Cs2PbCl2Br2 (I4/mmm, tetragonal), (100) facet, thickness t = 8.4 Å by HSE06 hybrid DFT => computed min. direct gap 3.621 eV
Sr2Ag2ZrS5 (C2/m, monoclinic), (010) facet, thickness t = 5.8 Å by DFT (PBEsol) (remark: doubtful: the gap is so narrow that the bands may be crossed or inverted) => computed min. direct gap 0.161 eV
Cd3SnSe4 (I-42m, tetragonal), (100) facet, thickness t = 6.2 Å by AM05 => computed min. direct gap 0.869 eV
NaTl2AlF6 (Fm-3m), (110) surface, 11.7 Å film by r2SCAN meta-GGA => computed min. direct gap 4.565 eV
alpha-ZrI2, freestanding sheet, 4-layer slab by HSE12 => computed min. direct gap 0.947 eV; vs expt.: bulk ZrI2 (α (β-MoTe2 type), P21/m): band gap 0.1 eV (approximate, electrical)
Ga4SiO8 (C2/m), (001) surface, 7.5 Å film by BEEF-vdW => computed min. direct gap 1.151 eV
HfSeTe (P21/m, monoclinic), freestanding sheet, 2-layer slab by HSEsol => computed min. direct gap 0.561 eV
CsLiCd3O4 (Cm, monoclinic), (010) facet, thickness t = 7.5 Å by DFT (PBEsol) => computed min. direct gap 1.204 eV
Ra2ZrO4 (I4/mmm, tetragonal) by r2SCAN meta-GGA => computed min. direct gap 3.762 eV
Ga2GeSe (I-42d, tetragonal), (110) facet, thickness t = 10.1 Å by optB86b-vdW => computed min. direct gap 0.779 eV
InGa3Al2P6 (C2, monoclinic), (100) facet, thickness t = 5.9 Å by r2SCAN+D3(BJ)-ATM => computed min. direct gap 0.818 eV
CdAt2 (R-3m, rhombohedral) by rVV10 => computed min. direct gap 1.105 eV